Crystal	Space group	Case	Functional	Remark	Result
diamond cubic Si	Fd-3m	Pd on Si's site next to interstitial H, charge +1, Cs symmetry, local vibrational mode: the highest of 2, mainly a stretch of Pd-H	RPBE at r²SCAN's lattice	-	harmonic wavenumber (64-site cell, one k-point) 1448 cm-1
reaction MoCp(CO)(NO)* → MoCp(NO)* + CO* on Mo(111)	-	-	optB88-vdW//rev-vdW-DF2	the same calculation in rev-vdW-DF2 missed its lab check; a reactant or product has no intact minimum; further bonds break past the saddle	activation barrier from the adsorbed reactant 0.26 eV
amorphous oxide with a metal composition of In:Ga:Zn = 4:2:3	-	O atom (of a hydroxyl; neighbours Zn at 1.89 Å (which has 4 O), Zn at 1.93 Å (4 O); H at 0.977 Å; 0.98 Å from the defect) at interstitial H (charge +1; as a hydroxyl; nearest metals Zn at 2.4 Å, Zn at 2.5 Å, Zn at 2.6 Å, In at 2.8 Å and In at 3.6 Å), broadening of 1 eV, energy axis shifted so the ZnO peak matches experiment	r²SCAN with a full core hole	such values missed their lab check; a learned potential made the glass; includes a lasting rearrangement of the glass	onset of the O K-edge absorption (where the cross-section reaches 0.25 Mb) 533.61 eV; centroid of the O K-edge absorption (over 528 to 548 eV) 539.50 eV; peak energy of the O K-edge absorption (1st of 2 peaks) 537.9 eV; peak energy of the O K-edge absorption (2nd of 2 peaks) 544.3 eV
bare Al(110)	-	recoil ejection of Al from the surface, kick along the outward normal to the Al atom, which has 7 Al-Al bonds to the surface and is outermost, 0.90 nm² cell at 0 K	PBEsol on r²SCAN geometries	the same calculation in r2SCAN missed its lab check on differences between elements' cohesive energies	frozen-atom removal energy (to take neutral Al far away with every atom frozen) 4.06 eV
the gas-phase ligand exchange SiCl4 + SiH3N(CH3)2 → SiCl3N(CH3)2 + SiH3Cl	-	-	transition-state theory with Eckart tunneling on r²SCAN-D4//ωB97X-D3(BJ)	not checked against measurements; part of the path wasn't followed, so the barrier may be higher	log10 of the rate constant in cm³ molecule⁻¹ s⁻¹ (100 °C, high-pressure limit) -26.4; log10 of the rate constant in cm³ molecule⁻¹ s⁻¹ (200 °C, high-pressure limit) -24.2; log10 of the rate constant in cm³ molecule⁻¹ s⁻¹ (300 °C, high-pressure limit) -22.7; log10 of the rate constant in cm³ molecule⁻¹ s⁻¹ (400 °C, high-pressure limit) -21.6
clean W(110)	-	tetrakis(dimethylamido)hafnium adsorbed on a full inhibitor layer of bis(dimethylamino)dimethylsilane (bound by SiMe2(NMe2)2 → SiC4H12N* + C2H6N*; 1.3 per nm²), cell footprint 1.48 nm²	transition-state theory on optB88-vdW//r²SCAN+rVV10	not checked against measurements; with estimated vibrations	Arrhenius activation energy of molecular desorption (250 °C) 0.81 eV; log10 of the rate constant of molecular desorption in s⁻¹ (150 °C) 9.4; log10 of the rate constant of molecular desorption in s⁻¹ (250 °C) 11.3; log10 of the rate constant of molecular desorption in s⁻¹ (350 °C) 12.5
polar orthorhombic (Pca21) ZrO2	-	clamped to the polar phase's (111) plane at -3% biaxial strain, in its own lowest orientation	HSE06 on r²SCAN+rVV10 geometries	not checked against measurements	highest filled level relative to the polar Pca21 film's (aligned at the anions) 0.00 eV; lowest empty level relative to the polar Pca21 film's (aligned at the anions) 0.01 eV
[Sn(C6H4O2)(H2O)2]⁰(aq)	-	seesaw, singlet, ligand bound by 2 phenolic O; ligand, in any protonation state: catecholate	B3LYP-D4/C-PCM with 12 explicit outer waters	-	mean bond length from Sn to the ligand's phenolic O 2.165 Å; mean bond length from Sn to water 2.575 Å; number of hydrogen bonds donated to the outer waters 4; number of hydrogen bonds accepted from the outer waters 5